DFT (r2SCAN) run on BaEuAg2Cu2Ge4 (space group C222, orthorhombic), +2% [001] uniaxial strain, lateral dimensions fixed finished: spin polarization ratio near the Fermi energy = 37.08 %, largest on-site spin moment = 6.838 μ_B, E_strain = 2.695 meV per atom, applied uniaxial stress (σ > 0 for tension) = 2.056 GPa
DFT-PBEsol run on Mn-Pd-Co compound MnPd2Co3 (space group C2/m, monoclinic) finished: spin polarization ratio near the Fermi energy = -52.10 %, GH = 74.31 GPa, E_Hill = 196.9 GPa, largest on-site spin moment = 3.118 μ_B, νH = 0.325, vL (polycrystal) = 5.359 km/s
mBEEF run on Ce-Ir-Al-Sn compound CeIrAl4Sn2 (space group P4/mmm, tetragonal) finished: spin polarization ratio near the Fermi energy = 54.63 %, largest on-site spin moment = 1.093 μ_B
DFT (r2SCAN) run on Fe-Al compound Fe2Al3 (space group I4/mmm, tetragonal) finished: spin polarization ratio near the Fermi energy = -41.46 %
WC run on PuPt2 (space group Fd-3m) finished: spin polarization ratio near the Fermi energy = 85.69 %, largest on-site spin moment = 4.916 μ_B
v2-sregTM run on GaCoF6 (gallium cobalt fluoride) (space group R-3, rhombohedral), uniaxial [0001] strain of -1.5% finished: spin polarization ratio near the Fermi energy = -99.98 %, largest on-site spin moment = 3.195 μ_B
DFT-PBEsol run on TiMnAs (titanium manganese arsenide) (space group P-62m, hexagonal), parallel (FM) spin order finished: spin polarization ratio near the Fermi energy = 5.26 %, largest on-site spin moment = 0.486 μ_B
DFT-PBEsol run on Ag4Co (space group Ibam) finished: spin polarization ratio near the Fermi energy = -56.95 %